Calculated properties

r²SCAN+rVV10 predicts that one Cl2 molecule in amorphous phase of TiSi2O6 (at one cell's bottleneck, in a ring of 4 Ti, 5 Si and 9 O atoms, centred 2.2 Å from the nearest atom of the undisturbed glass, closest contact Cl to O 2.61 Å, at the transition state) (remark: a learned potential made the glass; bonds of the glass change; for the intact gas, which may also react with the glass; counted from a lower form of the glass; a lower path may be missing) has a Bader charge of the molecule of -0.02 e, a bond length in the molecule of 1.949 Å, a largest displacement of an atom of the glass of 0.81 Å and a strain energy of the glass of 1.09 eV.